First-principles data

When HF adsorbed on the Ru(0001) surface precovered with 13.8 × 10^14 O atoms/cm² (1.02 nm² surface supercell) is calculated with rev-vdW-DF2 (remark: this method missed its lab check on clean surfaces), the adsorption energy (negative if bound) is -0.21 eV and the change in adsorption energy from the clean surface (positive if weaker) is 0.00 eV.
When Mo(N(CH3)2)4/Mo(321) with 13.2 nm⁻² of preadsorbed O (1.67 nm² surface supercell) is calculated with r2SCAN+rVV10//rev-vdW-DF2 (remark: the same calculation in rev-vdW-DF2 missed its lab check on clean surfaces; the layer has a lower arrangement that the search missed), the adsorption energy (negative if bound) is -4.93 eV.